Calculated properties

## Al2Co2Ni2CuAg [Cmmm]
TM results
remark: doubtful: it includes the strain energy of another functional's geometry
alloy formation enthalpy from the Pmmm parent compounds AlCoNiCu and AlCoNiAg: 11.63 meV atom⁻¹